Q: What does HSE06 hybrid DFT give for NaY(PO4)F (110) (C2/m) (F-terminated, with O beneath, from the bulk band edges)?
A: The E_vac − E_VBM is 7.94 eV.

Q: What does r2SCAN+rVV10 give for triclinic NbS3 (10-2) (S-terminated, with half a layer of S and S beneath, from the bulk band edges)?
A: The E_vac − E_VBM is 4.97 eV.